DFT results

bare InAs (110) substrate, S atom (in SH; bonded to H, and to In of the surface) of the adsorbed product of the step H2S → SH* + H* (H2S dissociates at a bond to H), coverage 0.64 × 10¹⁴ cm⁻²; r2SCAN+rVV10 (remark: the product may have lower forms); bond length S-H 1.35 Å; bond length S-In (to the surface) 2.43 Å; height above the adsorbate-free surface's top heavy atom 1.8 Å